Calculated properties

At the r²SCAN level, Hf₈Si₅P₄S (space group Cmcm, no. 63) shows a computed electronic band gap of 0.0 eV.

According to DD-r²SCANH with spin-orbit coupling, Ti₁₂GeW₂O₃₂ (space group Fmmm, no. 69) has a computed electronic band gap of 3.7 eV.

At the HSEsol level, TlIn₁₈Sb₅S₃₆ (space group Pm, no. 6) shows a computed electronic band gap of 1.9 eV.

At the HSE06 level, OsAs₄ (osmium arsenide) (space group P2₁/c, no. 14) shows a computed electronic band gap of 0.5 eV.